DFT results

* Zr4PtCu (P4/mmm), (110) surface, 7.0 Å film: r²SCAN+SOC (remark: doubtful: it includes the strain energy of another functional's geometry) surface energy 1.8 J/m²
* CuBi (Pmma): r²SCAN+D3(BJ) formation energy 0.1 eV per atom
* Y<sub>2</sub>IrSi (C2), substitutional silver impurity at the iridium site, on 1 of 7 sublattice sites: HSE06 density of states within about 0.4 eV of the Fermi level 0.586 states/eV per atom
* InAu<sub>3</sub>Sn<sub>3</sub>(10-11) surface (R-3), 13.1 Å thick film: LDA work function 4.5 eV
* Na<sub>2</sub>LaO<sub>6</sub>I (R-3), substitutional nitrogen impurity at the oxygen site, on 1 of 18 sublattice sites: r2SCAN substitution energy 4.9 eV
* CoAg<sub>2</sub>Cu (R3m): r2SCAN net magnetic moment 0.5 μB per atom
* Mg2HfIn (P4/mmm), Ge substituting for In, 1 in 8: SevenNet-0 (machine-learned potential) substitution energy -0.7 eV
* Pd<sub>2</sub>Si (P31m), substitutional lithium impurity at the palladium site (4-fold site), on 1 of 18 sublattice sites: PBEsol density of states within about 0.4 eV of the Fermi level 0.193 states/eV per atom
* MnFe<sub>2</sub>CoNi<sub>2</sub>(110) surface (P4/mmm), 5.2 Å thick film: LDA net magnetic moment 2.0 μB per atom
* CoCr<sub>2</sub>Te<sub>4</sub>(001) surface (C2/m), 11.6 Å thick film: LDA density of states within about 0.2 eV of the Fermi level 0.778 states/eV per atom, spin polarisation near the Fermi level 32.04 %, largest spin moment on one atom 3.417 μB
* CsTe (Pbam), substitutional phosphorus impurity at the tellurium site, on 1 of 16 sublattice sites: HSE06 lattice constant a 6.307 Å, lattice constant b 11.79 Å, lattice constant c 4.993 Å, mean distance from the doped site to its nearest neighbour 2.462 Å, change in volume per atom -0.602 %
* MgCd<sub>4</sub>Se<sub>5</sub>(010) surface (Cm), 4.3 Å thick film: PET-OMat-S+D3(BJ) (machine-learned potential) surface energy 0.4 J/m²
* Sc<sub>3</sub>Ir<sub>2</sub>Ga<sub>4</sub> (C2/m): PET-MAD-S 1.6 (machine-learned potential) lowest optical phonon at the zone centre (negative if imaginary) 73.21 cm⁻¹
* InSn5 (Cmmm): HSE06 calculated band gap 0.0 eV
* CrMnO<sub>4</sub> (Cmcm), substitutional indium impurity at the chromium site, on 1 of 6 sublattice sites: TM (remark: not the ground state) net spin moment of the cell 27 μB, largest spin moment on one atom 3.851 μB
* WMo4S4Se6, Te substituting for Se (site 1 of 6) in a sheet, 1 in 12: r2SCAN substitution energy 0.8 eV
* Cs2GeBr6 (Fm-3m), neutral Br-on-Ge antisite, 36-atom cell: r²SCANh calculated widest gap near the Fermi level 1.156 eV, calculated gap between filled and empty levels 1.156 eV, net spin moment of the cell 1 μB, largest spin moment on one atom 0.311 μB
* CaInB2O6 (R-3), Si substituting for B, 1 in 8: HSE06 (remark: doubtful: the cell isn't fully relaxed) substitution energy -2.3 eV
* EuIr<sub>2</sub>Si<sub>2</sub> (I4/mmm): r2SCAN net magnetic moment 1.4 μB per atom
* CaZrO<sub>3</sub>(11-20) surface (R3c), 5.6 Å thick film: r2SCAN electron affinity 1.9 eV
* anatase TiO<sub>2</sub>, substitutional lutetium impurity at the titanium site, on 1 of 10 sublattice sites: r2SCAN net spin moment of the cell 1 μB, largest spin moment on one atom 0.158 μB
* HfCoIn<sub>5</sub> (P4/mmm), substitutional cadmium impurity at the indium site (12-fold site), on 1 of 20 sublattice sites: rMS-RPBEl density of states within about 0.4 eV of the Fermi level 0.448 states/eV per atom
* PdCd (P4/mmm), neutral Cd vacancy, 32-atom cell: TPSS density of states within about 0.4 eV of the Fermi level 0.267 states/eV per atom
* Heusler ScNi<sub>2</sub>Ga(110) surface, 6.3 Å thick film: PBEsol density of states within about 0.2 eV of the Fermi level 0.704 states/eV per atom
* Rh<sub>5</sub>InAl<sub>4</sub>(101) surface (P4/mmm), 8.7 Å thick film: PBEsol surface energy 2.6 J/m²
* SrVSbO6 (Cm): r2SCAN (remark: doubtful: the cell and its end members may not have kept one structure) energy of mixing from SrV2O6 and SrSb2O6 in the C2/m structure 29.45 meV/atom
* TiRhCu(110) surface (I4mm), 8.9 Å thick film: PBEsol surface energy 2.0 J/m²
* paramontroseite VO<sub>2</sub>(100) surface (Pnma), 18.5 Å thick film: WC work function 5.6 eV [experiment: VO2 (P21/c): work function 4.81 eV]
* B11 TiAg (P4/nmm): LDA (remark: doubtful) density of states within about 0.2 eV of the Fermi level 0.629 states/eV per atom, mean Fermi velocity 2.320 10⁵ m/s
* Ti8O15 (P-1): MS0 (remark: doubtful: it includes the strain energy of another functional's geometry) formation energy -3.3 eV per atom [experiment: formation enthalpy -7105 kJ/mol (298 K)]
* Sr<sub>2</sub>AuAl (R3m): PBEsol bulk modulus 23 GPa
* Y<sub>2</sub>ScN<sub>3</sub>(11-20) surface (P-3m1), 8.4 Å thick film: SOGGA ionization potential 2.8 eV